Computed values

- BeO in P63mc, wurtzite structure, in tension along [10-10], other stresses relaxed: r2SCAN meta-GGA (remark: this method missed its lab check) ideal tensile strength (first maximum of the true stress) 38.3 GPa, theoretical strength as a fraction of the modulus of elasticity E 0.093
- N diffusion along the coincidence interface of Ru(0001) with O-terminated α-quartz SiO2(0001), commensurate 13:4 interface supercell, rotated 13.9°, SiO2 strained -0.9%/-0.9%: DFT (PBEsol) (remark: the same calculation in r2SCAN missed its lab check; an idealized interface; some host atoms leave their sites in the lowest form) diffusion activation energy along [2-1-10], including any defect formation 2.20 eV, diffusion activation energy along [01-10], including any defect formation 2.20 eV, activation energy difference relative to bulk diffusion, along the easiest direction 1.14 eV, ΔQ + E_seg for the direction of lowest activation energy, with ΔQ = Qgb − Q_bulk -0.82 eV
- hydroxylated wurtzite ZnO(10-10) with 3.0 on-top OH, 3.0 μ-OH and 3.0 H2O per square nanometre, C atom (in C9H21O3Ti; bonded to H, O and 2 C; one of 3 alike) of the adsorbed product of the step O-H* + Ti(OiPr)4 → O-Ti(OiPr)3* + iPrOH, θ = 0.75 nm⁻²: HSE06 ΔSCF on r2SCAN+rVV10 geometries (remark: its lab check passed, but had no case like this; the product may have lower forms) C 1s BE (vs. E_vac of the adsorbate-free surface, one-point calibration to experiment) 291.30 eV
- bare monoclinic-phase HfO2 (-111) substrate, F atom (in F3S; bonded to S, and to Hf of the surface; F-S 1.86 Å, F-surface Hf 2.26 Å) of reacted SF4 (split into F3S (on Hf and O) and F (on Hf)), θ = 0.76 nm⁻²: PBEsol ΔSCF on r2SCAN+rVV10 geometries (remark: not checked against measurements; other products may be lower) F 1s core-level shift vs. the mean of the 4 F atoms bonded to S in gas-phase SF4 -3.23 eV
- transition state for gas-phase ligand exchange between TiBr4 and Ga(CH3)3 to give Ti(CH3)Br3 and Ga(CH3)2Br, singlet pathway, elementary step 1 of 2: ωB97X-D3(BJ) Ti-Br internuclear distance for the bond broken in going from reactants to products 2.56 angstrom, MBO of the Ti–Br bond that breaks in the reaction 0.76, Ga-C internuclear distance for the bond broken in going from reactants to products 2.01 angstrom, MBO of the Ga–C bond that breaks in the reaction 0.82, d(Ti–C) for the bond formed by the reaction 2.66 angstrom, Ti-C MBO (bond formed on reaction) 0.32
- H-terminated Si0.5Ge0.5(100)-(2×1) (one H per dimer atom), Cl atom (in Cl3In; bonded to In; one of 2 alike) of reacted InCl3 (inserted into a surface Ge-Si bond), θ = 0.82 nm⁻²: HSE06 ΔSCF on r2SCAN+rVV10 geometries (remark: its lab check passed, but had no case like this; one random arrangement of the alloy; other products may be lower) Cl 2p3/2 BE (vs. E_vac of the adsorbate-free surface, one-point calibration to experiment) 202.68 eV
- COH* → CO* + H* on Al/Cu-terminated η2-CuAl(001) (axes b < c < a): RPBE//rev-vdW-DF2 (remark: not checked against measurements) ΔE_rxn (species adsorbed separately) -1.13 eV
- dissociation of Al(CH3CH(CH2)CH3)2Cl* into Al(CH3CH(CH2)CH3)2* and Cl* on Al/Ru-terminated RuAl(110): optB88-vdW//rev-vdW-DF2 (remark: the same calculation in rev-vdW-DF2 missed its lab check) activation energy from the adsorbed reactant 0.36 eV, TS energy vs. gas-phase reactant -2.23 eV